{"formula": "HgAlInSe4", "sg": "C2", "xc": "PBEsol", "mean Al–neighbor distance (4 nearest neighbors) [Å]": 2.410}
{"formula": "Al3P2As", "sg": "Cm", "xc": "PBE", "mean Al–neighbor distance (4 nearest neighbors) [Å]": 2.419}
{"formula": "Al3B5N8", "sg": "Cm", "xc": "r2SCAN", "mean Al–neighbor distance (4 nearest neighbors) [Å]": 1.810}
{"formula": "Al5GaAs4Sb2", "sg": "Cm", "xc": "r2SCAN", "mean Al–neighbor distance (4 nearest neighbors) [Å]": 2.528, "mean Ga–neighbor distance (4 nearest neighbors) [Å]": 2.543}